When AlHKP (P63mc) is calculated with PET-OMat-S (machine-learned potential), the bulk modulus B is 39 GPa.
We ran PET-OMat-S (machine-learned potential) on Mg2HgZn2S5 (R3m) and found that its bulk modulus B is 58 GPa.